{"formula": "triclinic ordered Ge0.75Si0.25", "sg": "P1", "case": "substitutional As on the Ge site (site 1 of 9), site fraction 1/27", "xc": "MACE-MPA-0 (machine-learned potential)", "substitutional energy [eV]": 0.04}
{"formula": "hexagonal ZrTi2", "sg": "P6/mmm", "xc": "PBE", "cell volume per atom [Å³/atom]": 19.5}
{"formula": "In3AlO6", "sg": "R3", "case": "Ge substituting for In (site 3 of 3), 16.7% Ge", "xc": "PBEsol", "calculated largest energy gap near the Fermi level [eV]": 1.327, "calculated energy gap between occupied and unoccupied states [eV]": 0.000}
{"formula": "Sr3CdF8", "sg": "Pm-3m", "case": "Ca substituting for Cd, 1 in 4", "xc": "PET-OMat-S (machine-learned potential)", "substitutional energy [eV]": -5.28}
{"formula": "tetragonal ordered Ga0.2Al0.8P(100) surface", "sg": "I-4", "case": "t_film = 17.3 Å", "xc": "PBEsol", "specific surface energy [J/m^2]": 1.54}
{"formula": "Al4P2AsSb", "sg": "R3m", "case": "(11-20) surface, 4.1 Å film", "xc": "r2SCAN+D3(BJ)", "calculated Eg [eV]": 2.22}
{"formula": "trigonal B6PN5", "sg": "P31m", "case": "neutral N self-interstitial, 36-atom simulation cell", "xc": "r2SCAN+rVV10", "calculated largest energy gap near the Fermi level [eV]": 2.412, "calculated energy gap between occupied and unoccupied states [eV]": 0.538}
{"formula": "MnP-type palladium monogermanide", "sg": "Pnma", "case": "neutral Pd vacancy defect, 32-atom simulation cell", "xc": "PBEsol", "near-Fermi-level density of states (DOS, window half-width ≈ 0.4 eV) [states/eV per atom]": 0.292}
{"formula": "trigonal TaMoS3Te", "sg": "P3m1", "case": "neutral Ta vacancy defect, 24-atom host supercell, chemical potentials taken from the elemental phases", "xc": "MACE-MPA-0 (machine-learned potential)", "remark": "doubtful: it includes the strain energy of another functional's geometry", "defect formation energy [eV]": 5.13}
{"formula": "GeSb2Te4", "sg": "R3m", "case": "sheet, 2 layers", "xc": "r2SCAN", "remark": "doubtful", "ionization potential (IP) [eV]": 4.17}
{"formula": "MoN", "sg": "P63/mmc", "case": "(10-10) surface, 9.9 Å film", "xc": "r2SCAN", "specific surface energy [J/m^2]": 2.15}
{"formula": "CuPt-ordered In0.5Al0.5P(11-20) surface", "case": "t_film = 8.1 Å", "xc": "PBE+D3(BJ)", "ionization potential (IP) [eV]": 5.55}
{"formula": "α-sodium vanadium trioxide(001) surface", "case": "t_film = 5.6 Å", "xc": "PBE", "mean nearest-neighbour (NN) spacing [Å]": 1.817, "separation of the film's two opposite outermost atomic planes [Å]": 6.024, "smallest interatomic separation [Å]": 1.611}
{"formula": "ZnSnBr6", "case": "sheet", "xc": "PBE", "ionization potential (IP) [eV]": 7.17}
{"formula": "trigonal InAl2BP4(11-20) surface", "sg": "P3m1", "case": "t_film = 9.4 Å", "xc": "PBEsol", "ionization potential (IP) [eV]": 5.01}
{"formula": "tetragonal IrPt4(001) surface", "sg": "I4/m", "case": "t_film = 5.9 Å", "xc": "PBEsol", "near-Fermi-level density of states (DOS, window half-width ≈ 0.2 eV) [states/eV per atom]": 1.824}